Simulation summary

r2SCAN+rVV10 predicts that the removal of one surface atom as GeBr(g) on mixed H/Br-terminated Ge(100)-(2×1), made from the one-H-per-dimer-atom surface by replacing 4.7 H per nm² with Br (1.28 nm² surface cell) (remark: not checked against measurements; an upper bound) has a removal energy (at the easiest site found, with any ligands taken from the surface) of 4.78 eV. r2SCAN+rVV10 gives the removal of one surface atom as SiI(g) on H-terminated Si(110) (one H per top Si atom) with 9.6 H per nm² replaced by I (1.25 nm² surface cell) (remark: not checked against measurements; a rebuilt layer, which a real surface needn't reach; an upper bound) a removal energy (at the easiest site found, with any ligands taken from the surface) of 4.84 eV. r2SCAN+rVV10 gives the removal of one surface atom as GaH3(g) on initially bare GaAs(110), after adsorbing 8.9 H per nm² (1.35 nm² cell) (remark: not checked against measurements; an upper bound) a removal energy (at the easiest site found, with any ligands taken from the surface) of 5.06 eV. RPBE//r2SCAN+rVV10 predicts that the removal of one surface atom as Si(g) on initially bare 4H-SiC(11-20), after adsorbing 14.9 O per nm² (1.07 nm² cell) (remark: not checked against measurements; a lower structure may exist; a rebuilt layer, which a real surface needn't reach; an upper bound) has a removal energy (at the easiest site found, with any ligands taken from the surface) of 6.18 eV.